Computed values

## rutile polymorph of TiO2, epitaxial (111) film, +2% in-plane biaxial strain, C2 symmetry
r2SCAN+rVV10 results
remark: not checked against measurements; functionals give different space groups
⟨Ti–X⟩ bond length: 1.959 Å
length of the shortest bond to any titanium atom: 1.875 Å
effective coordination number (ECoN) of Ti: 5.8
max. Ti displacement from ideal site: 0.13 Å
max. O displacement from ideal site: 0.02 Å